β-gallia [No. 12], nearest-neighbor Al$_\text{Ga}$–Zn$_\text{Ga}$ pair
functional: PBE0
(+1/0) defect level above the top of the valence band: 1.07 eV
(0/-1) defect level above the top of the valence band: 1.34 eV